Simulation summary

We ran r²SCAN on Ba₂Pd₄AuIn₃ [P4̄m2, no. 115] and found that its field gradient Vzz (Au) is 9.10 ×10²¹ V/m² and its field gradient's asymmetry (Au) is 0.00.
When LiAgCoF₆ [C2/c, no. 15] is calculated with r²SCAN+U, the field gradient Vzz (Li) is -0.08 ×10²¹ V/m², the field gradient's asymmetry (Li) is 0.37, the quadrupole coupling size (Li) is 0.078 MHz, the highest NQR line (Li) is 0.040 MHz, the field gradient Vzz (Ag) is -20.1 ×10²¹ V/m² and the field gradient's asymmetry (Ag) is 0.22.
When Ba₁₂Pt₂Au₅ [C2/m, no. 12] is calculated with r²SCAN, the field gradient Vzz (Pt) is 5.00 ×10²¹ V/m² and the field gradient's asymmetry (Pt) is 0.26.
When MoPd₅Au₄ [P4/mmm, no. 123] is calculated with r²SCAN, the field gradient Vzz (Mo) is 2.20 ×10²¹ V/m² and the quadrupole coupling size (Mo) is 1.17 MHz.